DFT results

Formula & Space group & Theory & Result \\
\hline
rock-salt beryllia & - & DFT (r2SCAN) & m_e* 0.44 m_0 \\
In2Si & Fm-3m & DFT (r2SCAN) & average Fermi velocity 9.170 10⁵ m/s \\
hexagonal PdLa2As2 & P63/mmc, #194 & PET-OMAD-S (machine-learned potential) & elastic modulus C44 41.60 GPa; Voigt-Reuss-Hill Poisson ratio ν_VRH 0.333; v_L (polycrystal) 4.045 km/s; transverse wave speed c_T in a polycrystalline solid 2.023 km/s; Debye temperature derived from elastic moduli 232.7 K \\
tetragonal MnAgSi & P4/nmm, #129 & PBEsol+SOC & density of states N(E) averaged over approximately E_F ± 0.2 eV 0.394 states/eV per atom; largest local magnetic moment (spin contribution) 2.168 μ_B; max. abs. orbital moment on a single atom 0.020 μ_B \\